Formula; Space group; Case; Method; Remark; e²qQ/h for ¹²¹Sb [MHz]
rutile SnO₂; P4₂/mnm, No. 136; Sb–vacancy defect pair (Sb(Sn)–V(Sn)), charge -2, spin 1/2, about C1 symmetry, nucleus: Sb with 6 O at 1.88 to 2.07 Å, part of the defect, 5.11 Å from the atom with the most spin; PBEsol on HSE06 geometries; "not fully relaxed; the sign means little, as η is near 1"; -118